DFT results

hexagonal GaN, Co incorporated on the Ga sublattice, charge 0, spin 2, about Cs symmetry, nucleus: Ga with 4 N at 1.94 to 1.96 Å, 3.18 Å from the atom with the most spin by PBEsol on HSE06 geometries (remark: not a gapped ground state in this method; the isotropic part lacks core polarization) -> gallium-69 contact hyperfine constant 3.10 MHz, b(⁶⁹Ga) (axial hf term, A∥ = a + 2b) 1.50 MHz